Formula, Case, Functional, Remark, ΔE relative to the polar phase [meV per 5-atom cell]
"Ga2Se3 (monolayer, structure type α-In2Se3)", "at -2% biaxial strain, in a form with sixfold metals and the middle anion centred (AbCaB), on the polar form's lattice", r²SCAN+rVV10, not checked against measurements, 374.23
an α-In2Se3-type monolayer of In2Se3, "at +1% biaxial strain, in a form with sixfold metals and the middle anion moved towards a lower metal, on the polar form's lattice", r²SCAN+rVV10, not checked against measurements, 35.25